r²SCAN run on BaSr2CaIr4 in Pm, 2 + 2 superlattice finished: average bond length from Ba to its 13 closest atoms = 3.625 Å, average bond length from Ca to its 13 closest atoms = 3.527 Å